Computed values

Mg2SiO4 in Cmc2_1, at 10 GPa by r2SCAN meta-GGA -> wavenumber of the lowest-lying optical phonon at the Brillouin zone centre (negative if imaginary) 111.9 cm⁻¹, orientationally averaged electronic relative permittivity εr,∞ 3.054, static refractive index n(0) averaged over directions 1.748 [lab value: Mg2SiO4 (forsterite) at ambient pressure: refractive index = 1.67 (at 589 nm, single value for birefringent crystal)]